First-principles data

With r2SCAN+rVV10, we obtain for CoCdH3 (Cmcm, #63) (at 4 gigapascals) a near-Fermi-level density of states (DOS, window half-width ≈ 0.2 eV) of 0.139 states/eV per atom.